[PBEsol at r2SCAN's lattice] 4H-SiC (space group P63mc), Cl on C's site next to vanadium (V, which isn't a vacancy) on Si's site, 4H polytype, charge -1, Cs symmetry: average distance between the defect Cl atom and 2 neighboring Si atoms = 2.297 Å